Computed values

(010)-oriented Bi2InS4I surface [C2/m], 9.8 Å thick | LDA (remark: doubtful: it includes the strain energy of another functional's geometry) | surface energy: 0.58 J m-2
YTi6Sn4 [R-3m], (10-11) surface, 4.8 Å film | GGA-PBEsol | surface energy: 1.62 J m-2
BeP2 [P21/c], (001) surface, 6.9 Å film | PET-OMAD-S (machine-learned potential) | surface energy: 1.14 J m-2
(11-20)-oriented RaCoO6At surface [P312], 5.2 Å thick | r²SCAN+rVV10 | surface energy: 0.71 J m-2